formula  symmetry  case  method  result
MnAu2Sn  Fm-3m  uniaxial strain ε = -1.5% along [111]  PBEsol+DMFT  calculated electronic band gap 0.00 eV
Ba2Nb5O9  P4/mmm  -  PBEsol+DMFT  maximum dynamically screened moment of a d shell in the paramagnetic state 0.148 Bohr magnetons; largest instantaneous d-electron local moment 1.551 Bohr magnetons; quasiparticle mass renormalization 1.160